r2SCAN meta-GGA gives rhombohedral magnesium zinc titanium oxide MgZnTi₂O₆ in R3 a ΔH_mix relative to ZnTiO₃ (R3̄) and MgTiO₃ (R3̄) of -2.139 meV/atom.